DFT results

Calculations on ZnGeN2 (R-3m) with MACE-MPA-0 (machine-learned potential) yield a formation energy of 0.20 eV atom⁻¹.
Calculations on pyrite IrO2 with vdW-DF-C09 yield a formation energy of -1.10 eV atom⁻¹. Experimentally, IrO2 (P42/mnm) has a formation enthalpy of -58 kcal/mol (298 K).
Calculations on intermetallic ErGdAg2Bi (P4_2/mnm) with PBE+U yield a formation energy of -0.40 eV atom⁻¹.
Calculations on Cu2GeP2Cl2 (Fmm2) with TPSS (remark: doubtful: it includes the strain energy of another functional's geometry) yield a formation energy of -0.05 eV atom⁻¹.
Calculations on calcium aluminum titanium oxide (CaAl2TiO6) (P4/mmm) with DFT-r2SCAN yield a formation energy of -2.94 eV atom⁻¹.
Calculations on TaW2N3 (Amm2) with DFT-PBEsol yield a formation energy of -0.65 eV atom⁻¹.
With DFT (LDA), we obtain for Ge3Si5 (R3m) (remark: doubtful: it includes the strain energy of another functional's geometry) a formation energy of 0.02 eV atom⁻¹.
With DFT-PBEsol, we obtain for Rb2SnF6 (P-3m1) a formation energy of -2.76 eV atom⁻¹.
With DFT-PBE, we obtain for zinc hafnium tin oxide (Zn2HfSnO6) (R3) a formation energy of -2.03 eV atom⁻¹.
Calculations on AlB2-type WB2 (P6/mmm) with DFT-PBE yield a formation energy of -0.09 eV atom⁻¹.
With DFT-PBE, we obtain for In8N7P (Cm) a formation energy of 0.14 eV atom⁻¹.
Calculations on Al3PBiSb (P3m1) with DFT-PBE yield a formation energy of -0.14 eV atom⁻¹.
With MACE-MPA-0 (machine-learned potential), we obtain for strontium lead hafnium oxide (Sr2PbHfO6) (Fm-3m) a formation energy of -2.65 eV atom⁻¹.
Calculations on aluminum tungsten nitride (AlWN2) (P-3m1) with PET-OMat-S (machine-learned potential) yield a formation energy of -0.67 eV atom⁻¹.
Calculations on intermetallic GaRu2Al (Fm-3m) with DFT-r2SCAN yield a formation energy of -0.52 eV atom⁻¹.
Calculations on In4AsP3 (Cm) (46% unlike-species pairs, Cm ordering) with DFT-PBEsol (remark: doubtful: it includes the strain energy of another functional's geometry) yield a formation energy of -0.20 eV atom⁻¹.
With PBE+D3(BJ), we obtain for copper tin oxide (CuSnO2) (P4mm) a formation energy of -0.82 eV atom⁻¹.
Calculations on tin zinc sulfide (SnZnS2) (Cm) with MACE-MPA-0+D3(BJ) (machine-learned potential) (remark: doubtful: it relaxed to a cell whose proportions differ from the given one's by over 8%) yield a formation energy of -0.55 eV atom⁻¹.
Calculations on cadmium tin telluride (CdSnTe2) (P4mm) with DFT (LDA) (remark: doubtful: it includes the strain energy of another functional's geometry) yield a formation energy of 0.03 eV atom⁻¹.
With AM05, we obtain for ZnBiS (Pnma) (remark: doubtful: it includes the strain energy of another functional's geometry) a formation energy of -0.19 eV atom⁻¹.
Calculations on hafnium titanium tungsten silicide (HfTiW2Si4) (Pm) with DFT-r2SCAN yield a formation energy of -0.34 eV atom⁻¹.
With DFT (LDA), we obtain for PtCs2I3F3 (Fmm2) (remark: doubtful: it includes the strain energy of another functional's geometry) a formation energy of -1.66 eV atom⁻¹.
Calculations on ScB2N3 (P3m1) with WC (remark: doubtful: it includes the strain energy of another functional's geometry) yield a formation energy of -0.69 eV atom⁻¹.
Calculations on Ga2PN (Ima2) (C2 order) with DFT (LDA) yield a formation energy of -0.41 eV atom⁻¹.
Calculations on manganese zirconium tin oxide (Mn2ZrSnO6) (R3) with DFT (LDA) yield a formation energy of -2.29 eV atom⁻¹.
Calculations on MgZnSe2 (Cm) with DFT-PBEsol yield a formation energy of -0.93 eV atom⁻¹.
Calculations on strontium titanium molybdenum telluride (Sr2TiMoTe6) (P-3m1) with DFT-r2SCAN (remark: doubtful: it includes the strain energy of another functional's geometry) yield a formation energy of -0.84 eV atom⁻¹.
With DFT-r2SCAN, we obtain for a 2D sheet of Bi4Se3Te3 a formation energy of -0.34 eV atom⁻¹.
Calculations on Co3Ni2Si10 (C2/m) with DFT (LDA) (remark: doubtful: it includes the strain energy of another functional's geometry) yield a formation energy of -0.59 eV atom⁻¹.
Calculations on lithium lanthanum tin phosphide (LiLaSnP2) (Pmmm) with SCAN (remark: doubtful: it includes the strain energy of another functional's geometry) yield a formation energy of -0.80 eV atom⁻¹.
Calculations on NaGaH4 (P42/nmc) with AM05 yield a formation energy of -0.06 eV atom⁻¹.
With revPBE, we obtain for zirconium chromium nitride (ZrCr3N4) (Cmmm) (remark: doubtful: it includes the strain energy of another functional's geometry) a formation energy of -0.83 eV atom⁻¹.